Simulation summary

| compound | case | functional | remark | minimum principal value of the onsite force-constant tensor Φ_ii of the ruthenium atom [eV/Å²] | intermediate principal on-site spring constant k_mid of ruthenium [eV/Å²] | Ru self-force constant along the stiffest principal axis [eV/Å²] |
|---|---|---|---|---|---|---|
| 4H-SiC | Ru_C, polytype 4H, cubic (k) C lattice site, charge state 0 | DFT (PBEsol) | from a small supercell, whose images affect the defect strongly | 25.5 | 25.5 | 27.1 |